Computed values

When delta3-molybdenum mononitride (+2.4% uniaxial strain along [0001]) is calculated with PBE, the near-Fermi-level density of states (DOS, window half-width ≈ 0.4 eV) is 0.429 states/eV per atom.

When MgNi2P (Pnma) (+0.5% uniaxial strain along [001]) is calculated with r2SCAN, the near-Fermi-level density of states (DOS, window half-width ≈ 0.4 eV) is 0.361 states/eV per atom.